bare Mo(110), inhibitor layer of 1,3-dimethylimidazol-2-ylidene (bound by IMe → C5H7N2* + ½ H2), 1.54 nm² cell
functional: optB88-vdW//r²SCAN+rVV10
remark: r2SCAN+rVV10 missed its lab check on layers' densities and losses
saturation coverage, until sites run out or further molecules gain over 2.0 eV less than the first: 2.6 molecules per nm²

pristine Cu(111), inhibitor layer of diethyl sulfide (bound by Et2S → C4H9S* + ½ H2), 1.48 nm² of surface per supercell
functional: r²SCAN+rVV10
remark: this method missed its lab check on layers' densities and losses; the full layer is unfavourable at 200 °C and 100 Pa
saturation coverage, until sites run out or further molecules gain over 0.5 eV less than the first: 2.7 molecules per nm²